First-principles data

r2SCAN+rVV10 run on alpha-Cs3Sb2Cl9 in P-3m1 finished: hole mass (in the ab plane) = 1.4 m_e, hole mass (along c) = 0.52 m_e